First-principles data

DFT-r2SCAN run on C (Fd-3m), Mg on C's site, charge +1, 3 unpaired electrons finished: on-site force constant of Mg along the softest direction = 24.0 eV/Å², on-site force constant of Mg along the intermediate principal axis = 24.0 eV/Å², maximum principal value of the onsite force-constant tensor Φ_ii of the magnesium atom = 24.1 eV/Å²
DFT-r2SCAN run on ZnInGaO4 (No. 160), Mg(In) defect, ordered host, defect in charge state -1 finished: on-site force constant of Mg along the softest direction = 6.0 eV/Å², on-site force constant of Mg along the intermediate principal axis = 9.4 eV/Å², maximum principal value of the onsite force-constant tensor Φ_ii of the magnesium atom = 9.4 eV/Å²
DFT-r2SCAN run on GaAs, Mg(Ga) defect, in the q = -1 charge state finished: isotropic on-site force constant of Mg = 7.6 eV/Å²
DFT-HSE06 run on GaP, Mg(i) defect, in the q = +2 charge state finished: isotropic on-site force constant of Mg = 9.1 eV/Å²
DFT-HSE06 run on alpha-Al2O3 (No. 167), Mg(Al) defect, in the q = -1 charge state finished: on-site force constant of Mg along the softest direction = 14.1 eV/Å², on-site force constant of Mg along the intermediate principal axis = 18.0 eV/Å², maximum principal value of the onsite force-constant tensor Φ_ii of the magnesium atom = 18.0 eV/Å²
DFT-r2SCAN run on zinc blende GeSi, Mg(Ge) defect, ordered structure, neutral charge state, 2 unpaired electrons (remark: rough, as its electronic state depends on the k-points; sensitive to a small gap between the defect's levels) finished: on-site force constant of Mg along the softest direction = 5.7 eV/Å², on-site force constant of Mg along the intermediate principal axis = 5.7 eV/Å², maximum principal value of the onsite force-constant tensor Φ_ii of the magnesium atom = 8.5 eV/Å²
DFT-PBEsol run on MgO finished: isotropic on-site force constant of Mg = 11.8 eV/Å²
DFT-HSE06 run on bixbyite In2O3 (Ia-3), Mg on In's site, C2-symmetric In site, charge +1 finished: on-site force constant of Mg along the softest direction = 7.4 eV/Å², on-site force constant of Mg along the intermediate principal axis = 11.3 eV/Å², maximum principal value of the onsite force-constant tensor Φ_ii of the magnesium atom = 12.2 eV/Å²